Calculated properties

NaYAsBr (space group R3m), -1% (0001) biaxial strain by LDA -> static dielectric constant κ 14
ScCu₂GaO₄ (space group P-3m1), at 12 GPa by PBEsol -> static dielectric constant κ 11
ordered LiCl₀.₅Br₀.₅ (space group P3m1), +2% (0001) biaxial strain by PBEsol -> static dielectric constant κ 5
CsHClF (space group Ima2) by PBEsol -> static dielectric constant κ 7
titania (TiO₂) (space group Pnma), -3% (001) biaxial strain by PBEsol -> static dielectric constant κ 12 [experiment: unstrained TiO2 (phase not stated): static permittivity = 100 (same at 1 MHz)]
rock-salt thallium(I) bromide (space group Fm-3m), +1.2% [001] uniaxial strain by PBEsol -> static dielectric constant κ 19 [experiment: unstrained TlBr (BCC, Pm-3m): static permittivity = 29.8 (300 K)]
Al5P3As2 (space group I-4m2), -0.75% biaxial strain in the (110) plane by r²SCAN -> static dielectric constant κ 10
Mg6CdZnO8 (space group Cmmm) by LDA -> static dielectric constant κ 13